Calculated properties

Crystal & System & Method & Remark & Monolayer thickness (from the uncoated surface's top atom to the molecules', not counting H) [Å] \\
\hline
bare (0001)-oriented ruthenium surface & ordered monolayer of the amine C6H7N (R-NH2 → RNH2*, R = phenyl), 3.17 molecules per nm², 1 per cell & rev-vdW-DF2 & this kind of calculation missed its lab check & 5.1 \\